formula & space group & system & theory & remark & ΔE_f [eV per atom] & measured \\
\hline
Ni2Pt3PdSi3 & Amm2, orthorhombic & - & PBEsol & - & -0.6 & - \\
CsLaVO4 & P4/nmm & - & PBE+U & - & -2.9 & - \\
LaYAl2O6 & Pm, monoclinic & - & SevenNet-l3i5 (machine-learned potential) & - & -3.1 & - \\
ZrWSe2Te2 & P3m1 & - & PBE & doubtful: it includes the strain energy of another functional's geometry & -0.5 & - \\
PbGe3 & P63mc & - & PBE & - & 0.2 & - \\
Co2AgAl2 & I4/mmm & - & LAK & doubtful: it includes the strain energy of another functional's geometry & -0.1 & - \\
PtCuIr & F-43m, cubic & - & PBEsol & - & 0.6 & - \\
Zn3InAlO6 & R3m, rhombohedral & - & PBE & doubtful: it includes the strain energy of another functional's geometry & -2.0 & - \\
Al5P3N2 & R3m, rhombohedral & - & PBE & - & -0.6 & - \\
Ag2CoSn & Pm, monoclinic & - & SevenNet-0 (machine-learned potential) & doubtful: it relaxed to a cell whose proportions differ from the given one's by over 8% & 0.1 & - \\
Hf3Ti3CN5 & P2/m, monoclinic & - & PBEsol & - & -1.8 & - \\
Zn5Ge & R32 & - & PBE & - & 0.1 & - \\
GeSb2S4 & R3m & - & LDA & doubtful: it includes the strain energy of another functional's geometry & -0.3 & - \\
Hg4S2SeTe & R3m, rhombohedral & - & PBEsol & - & -0.2 & - \\
W2MoIrO8 & Cmm2, orthorhombic & - & revTPSS & doubtful: it includes the strain energy of another functional's geometry & -1.5 & - \\
La2YLuO6 & P3m1, trigonal & ordering with P3m1 symmetry, 10% of pairs unlike & SevenNet-0 (machine-learned potential) & - & -3.5 & - \\
RbLiGe2 & Imm2 & - & PBE & doubtful: it includes the strain energy of another functional's geometry & 0.1 & - \\
TiNbRu4Al2 & P4/mmm, tetragonal & - & PBEsol & - & -0.7 & - \\
K2Sb2HfS6 & P-3, trigonal & - & MACE-MPA-0 (machine-learned potential) & - & -1.0 & - \\
MgTiO3 & I4/mcm & - & PBEsol & - & -2.8 & MgTiO3 (geikielite, rhombohedral, R-3): formation enthalpy -1573 kJ/mol, or -3.2601 eV/atom (298 K) \\
LaCo9Zn2 & R-3m, rhombohedral & - & PBE & - & 0.0 & - \\
Pt2Ge & P6_3/mmc, hexagonal & - & revPBE & doubtful: it includes the strain energy of another functional's geometry & -0.2 & - \\
PtPdSi2 & P2_1/m, monoclinic & - & PBE & - & -0.6 & - \\
In6AlP2As5 & Cm, monoclinic & - & PBE & - & -0.3 & - \\
MoReSe4 & - & two-dimensional structure & LDA & doubtful: it includes the strain energy of another functional's geometry & -0.4 & - \\
In2GaScN4 & Pm & - & LDA & doubtful: it includes the strain energy of another functional's geometry & -0.8 & - \\
Hf2ZrSi3N8 & P1, triclinic & - & MACE-MPA-0 (machine-learned potential) & - & -1.1 & - \\
Cd3Mg3S5Se & P3m1, trigonal & - & r²SCAN & - & -1.2 & - \\
Sn3GeO8 & Immm, orthorhombic & - & r²SCAN & doubtful: it includes the strain energy of another functional's geometry & -1.9 & - \\
In4PAs2Sb & Aem2, orthorhombic & - & r²SCAN & doubtful: it includes the strain energy of another functional's geometry & -0.3 & - \\
CuGeO2 & P4/nmm, tetragonal & - & r²SCAN & doubtful: it includes the strain energy of another functional's geometry & -0.8 & - \\
TaVN2 & P-6m2, hexagonal & - & PBE & - & -1.1 & - \\